Formula & Case & Functional & Remark & Result \\
\hline
amorphous SiOCN with 11% H (modelled as Si40O40N18C10H14) & one Kr atom & transition-state theory on r²SCAN on r²SCAN+rVV10 geometries & not checked against measurements; the glass is a bond-switching model; uncertain by an order of magnitude or more; a real film may be far more permeable & log10 of the permeability in mol/(m s Pa) (dilute gas, 200 °C, median over 5 cells) -33.8; log10 of the permeability in mol/(m s Pa) (dilute gas, 400 °C, median over 5 cells) -28.0 \\
AlN (amorphous) & one Kr atom, one cell's bottleneck, 5 Al/5 N ring, center 1.48 Å from nearest undisplaced glass atom, min. contact Kr–Al 2.50 Å & transition-state theory on r²SCAN+rVV10 & not checked against measurements; a learned potential made the glass; bonds of the glass change; a lower path may be missing; uncertain by an order of magnitude or more; a real film may be far more permeable & log10 of the permeability in mol/(m s Pa) (that cell's, dilute gas, 25 °C) -160.1; log10 of the permeability in mol/(m s Pa) (that cell's, dilute gas, 200 °C) -106.3; log10 of the permeability in mol/(m s Pa) (that cell's, dilute gas, 400 °C) -79.1 \\